LuFeCoSi2 in I-4m2 was studied in r²SCAN, where its phonon-limited resistivity at 300 K along the best direction equals 8.43 μΩ cm, its ratio of the highest to the lowest resistivity by direction equals 1.91, its phonon-limited resistivity at 77 K by Ziman's formula in r2SCAN equals 1.57 μΩ cm, its rise of the phonon-limited resistivity with temperature at 300 K in r2SCAN equals 0.391 % per K, its Drude lifetime of the electrons at 300 K in r2SCAN equals 20.1 fs and its plasma energy in r2SCAN equals 4.44 eV.

Within r²SCAN, AlMo3C in Cmcm, no. 63 is found to have a formation energy of -0.11 eV per atom.

SnZrO4 in Pmmm, no. 47 (temperature: 300, grain: 20) was studied in r²SCAN, where its lattice thermal conductivity along c at 300 K by the Boltzmann equation in r2SCAN equals 31.03 W/(m K).

BeTi3B5 in P-62m, no. 189 was studied in GGA-PBEsol, where its phonon-limited resistivity at 300 K along the best direction equals 6.48 μΩ cm, its ratio of the highest to the lowest resistivity by direction equals 1.68, its phonon-limited resistivity at 77 K by Ziman's formula equals 0.21 μΩ cm, its rise of the phonon-limited resistivity with temperature at 300 K equals 0.537 % per K, its Drude lifetime of the electrons at 300 K equals 33.1 fs and its plasma energy in PBEsol equals 4.44 eV.

Within r²SCAN, PtLi2Si in F-43m, no. 216 is found to have a bulk modulus of 110 GPa.

The (111) facet of Ba3Sb2 (tribarium diantimonide) in Fddd, no. 70 was studied in r²SCAN, where its surface energy equals 0.42 J/m².

Within HSE06 with spin-orbit coupling where it matters, over all directions, InAsSe3 in C2/m (carriers: electrons) is found to have an electron effective mass of 0.26 electron masses.

VO(SO4) (oxovanadium(IV) sulfate) in P4, no. 75 (temperature: 300) was studied in r²SCAN+U+rVV10 (remark: without scattering by spins), where its lattice thermal conductivity in its best direction at 300 K by the Boltzmann equation in r2SCAN+U equals 12.81 W/(m K), its mean lattice thermal conductivity with one isotope of each element at 300 K by the Boltzmann equation in r2SCAN+U equals 10.60 W/(m K), its lattice thermal conductivity along a at 300 K by the Boltzmann equation in r2SCAN+U equals 12.81 W/(m K), its lattice thermal conductivity along b at 300 K by the Boltzmann equation in r2SCAN+U equals 12.81 W/(m K) and its lattice thermal conductivity along c at 300 K by the Boltzmann equation in r2SCAN+U equals 6.05 W/(m K).

TaCs3Sb8 in C2, no. 5 was studied in r²SCAN, where its magnetic moment equals 0.00 μB per atom.

Within Boltzmann equation in the hybrid HSE06, trigonal yttrium oxide fluoride is found to have a share of the lattice thermal conductivity that is tunnelling between modes in HSE06 at 300 K of 6.00 %, a ratio of the best direction's lattice thermal conductivity to the worst's at 300 K by the Boltzmann equation in HSE06 of 1.53, a lattice thermal conductivity in its worst direction at 300 K by the Boltzmann equation in HSE06 of 4.61 W/(m K), a mean width of the phonons, as a share of their frequency, in HSE06 at 300 K of 3.1 % and a mean lattice thermal conductivity at 300 K by the Boltzmann equation in HSE06 of 6.23 W/(m K).

Within HSE06 with spin-orbit coupling where it matters, at 300 K, MoSiN4 in P-6m2 is found to have a density-of-states mass of the holes in HSE06 of 0.51 mₑ.

ReNBr2 in Imm2 was studied in vdW-DF-cx, where its volume equals 21.6 Å³ per atom.

Within r²SCAN+U, NiNa4O3 in C2/m, no. 12 is found to have a formation energy of -1.20 eV per atom.

RhVO4 (rhodium orthovanadate) in Cc, no. 9 was studied in r²SCAN+U, where its formation energy equals -1.77 eV per atom.

K2N4O3 in P-421m, no. 113 was studied in the Bethe-Salpeter equation (on r²SCAN's bands), where its binding energy of the lowest singlet exciton by the Bethe-Salpeter equation equals 3.079 eV, its separation of the lowest singlet from the first that isn't dark equals 2443 meV and its height of the lowest singlet exciton above the lowest triplet equals 407.1 meV.

Within r²SCAN, CuNiLi2H6 in Fm-3m, no. 225 is found to have a shear modulus of 50 GPa and a Young's modulus of 124 GPa.